Formula  System  Method  Remark  Increase in Gibbs energy at 25 °C across the pair of points setting the barrier in ωB97M-V [kJ mol⁻¹]
aqueous cleavage of the Si-C bond of Si(OH)3-CH2Cl (a cluster model of a low-k film, as made or after a plasma) by F⁻  1 M etchant, 3 more waters treated explicitly, associative channel  B3LYP-D4/C-PCM  this method missed its lab check  143.8